Within HSE06, the complex formed by Ga-site Mn and a vacancy on the Ga sublattice (Mn_Ga–V_Ga) in wurtzite gallium nitride (q = -3, S = 2, approx. Cs point group) (remark: may be spin-contaminated) is found to have a net spin on all the Ga atoms of 0.11 electrons, a net spin on all the Mn atoms of 4.00 electrons and a net spin on all the N atoms of -0.11 electrons.